Computed values

With r2SCAN+rVV10, we obtain for TaS3 in P2_1/m, #11 an interlayer distance in the bulk crystal of 8.99 Å and a shortest interlayer contact of 3.30 Å.
Calculations on Nb2IrS6 in C2/m with r2SCAN+rVV10 yield an interlayer distance in the bulk crystal of 5.92 Å and a shortest interlayer contact of 3.34 Å.
With r2SCAN+rVV10, we obtain for CaP15 in P-1, #2 an interlayer distance in the bulk crystal of 11.03 Å and a shortest interlayer contact of 3.14 Å.
Calculations on Ca6RhPd in C2/m, #12 with r2SCAN+rVV10 yield an interlayer distance in the bulk crystal of 5.86 Å and a shortest interlayer contact of 3.95 Å.
With r2SCAN+rVV10, we obtain for Sc3SBr7 in P3m1, #156 an interlayer distance in the bulk crystal of 6.18 Å and a shortest interlayer contact of 3.83 Å.
Calculations on GePS in Pnna with r2SCAN+rVV10 yield an interlayer distance in the bulk crystal of 5.69 Å and a shortest interlayer contact of 3.53 Å.
Calculations on In(NH3)(NH2)F2 in P2_1/c, #14 with r2SCAN+rVV10 yield an interlayer distance in the bulk crystal of 5.40 Å and a shortest interlayer contact of 1.99 Å.
Calculations on BaSrNiGe in R3m, #160 with r2SCAN+rVV10 yield an interlayer distance in the bulk crystal of 8.47 Å and a shortest interlayer contact of 4.95 Å.
With r2SCAN+rVV10, we obtain for NiHfTe in Cmcm, #63 an interlayer distance in the bulk crystal of 9.53 Å and a shortest interlayer contact of 4.12 Å.
With r2SCAN+rVV10, we obtain for TiSe3 in P2_1/m, #11 an interlayer distance in the bulk crystal of 9.19 Å and a shortest interlayer contact of 3.87 Å.
With r2SCAN+rVV10, we obtain for FeRuS2 in P-4m2, #115 an interlayer distance in the bulk crystal of 4.90 Å and a shortest interlayer contact of 3.58 Å.
With r2SCAN+rVV10, we obtain for AsP3 in Pm an interlayer distance in the bulk crystal of 5.51 Å and a shortest interlayer contact of 3.32 Å.
With r2SCAN+rVV10, we obtain for C7H6N4Zn in C2/c an interlayer distance in the bulk crystal of 7.09 Å and a shortest interlayer contact of 2.33 Å.
With r2SCAN+rVV10, we obtain for Ta4Pd3Te16 in C2/m an interlayer distance in the bulk crystal of 6.65 Å and a shortest interlayer contact of 3.77 Å.
Calculations on Ba8Rh2Ir in C2/m, #12 with r2SCAN+rVV10 yield an interlayer distance in the bulk crystal of 7.47 Å and a shortest interlayer contact of 4.34 Å.
With r2SCAN+rVV10, we obtain for PdSn4S3 in Pm, #6 an interlayer distance in the bulk crystal of 11.49 Å and a shortest interlayer contact of 3.39 Å.
With r2SCAN+rVV10, we obtain for CoSe in P4/nmm, #129 an interlayer distance in the bulk crystal of 5.45 Å and a shortest interlayer contact of 3.63 Å.
Calculations on BaCa2Ir in Cmcm, #63 with r2SCAN+rVV10 yield an interlayer distance in the bulk crystal of 6.59 Å and a shortest interlayer contact of 4.14 Å.
With r2SCAN+rVV10, we obtain for C8H12N6NiO6 in P2_1/c, #14 an interlayer distance in the bulk crystal of 3.83 Å and a shortest interlayer contact of 1.86 Å.
Calculations on NbSe5 in Cmcm, #63 with r2SCAN+rVV10 yield an interlayer distance in the bulk crystal of 6.80 Å and a shortest interlayer contact of 3.83 Å.
Calculations on InAlS3 in Cmc21 with r2SCAN+rVV10 yield an interlayer distance in the bulk crystal of 9.64 Å and a shortest interlayer contact of 3.78 Å.
With r2SCAN+rVV10, we obtain for C8H5CuN2O2 in P2_1/c, #14 an interlayer distance in the bulk crystal of 6.82 Å and a shortest interlayer contact of 2.09 Å.
Calculations on BaPbI in R-3m, #166 with r2SCAN+rVV10 yield an interlayer distance in the bulk crystal of 12.33 Å and a shortest interlayer contact of 4.28 Å.
Calculations on AuPS2 in Cm, #8 with r2SCAN+rVV10 yield an interlayer distance in the bulk crystal of 5.62 Å and a shortest interlayer contact of 3.28 Å.
Calculations on Ba2PtSi in R3m, #160 with r2SCAN+rVV10 yield an interlayer distance in the bulk crystal of 8.92 Å and a shortest interlayer contact of 5.21 Å.
Calculations on Fe2VSe4 in Cm with r2SCAN+rVV10 yield an interlayer distance in the bulk crystal of 6.46 Å and a shortest interlayer contact of 3.58 Å.
With r2SCAN+rVV10, we obtain for TiTaF in Cm, #8 an interlayer distance in the bulk crystal of 11.74 Å and a shortest interlayer contact of 2.84 Å.
With r2SCAN+rVV10, we obtain for Y4CO in P2/m, #10 an interlayer distance in the bulk crystal of 5.91 Å and a shortest interlayer contact of 3.78 Å.
Calculations on BiGaTe in Cm, #8 with r2SCAN+rVV10 yield an interlayer distance in the bulk crystal of 7.36 Å and a shortest interlayer contact of 3.97 Å.
Calculations on ScSe5 in Cmcm, #63 with r2SCAN+rVV10 yield an interlayer distance in the bulk crystal of 7.15 Å and a shortest interlayer contact of 3.92 Å.
Calculations on Pb2US4I in C2/m, #12 with r2SCAN+rVV10 yield an interlayer distance in the bulk crystal of 4.51 Å and a shortest interlayer contact of 3.49 Å.
Calculations on ZnNi2Te3 in P21/m with r2SCAN+rVV10 yield an interlayer distance in the bulk crystal of 6.79 Å and a shortest interlayer contact of 3.71 Å.